- K2O7Rb2V2 (C2/m, monoclinic): DFT (r2SCAN) E(VB) − E(VB−1) 0.03 eV
- Y4PtTe2S (P2/m): r2SCAN+rVV10 reflectance at 450 nm 28 %, reflectance at 550 nm 25 %, reflectance at 633 nm 26 %, reflectance at 650 nm 27 %
- Ag3CuSe2 (I4132, cubic): DFT (r2SCAN) E_hull 5 meV/atom, cohesion energy 3.06 eV/atom, crystal density 7.37 g/cc [experiment: Ag1.5Cu0.5Se (alloy, fcc, Fm-3m): density = 7.95 g/cm³ (523 K, X-ray diffraction)]
- ClLuO (R-3m, rhombohedral): r2SCAN+rVV10 effective hole mass parallel to the ab plane 3.6 m0, c-axis hole effective mass 1.4 m0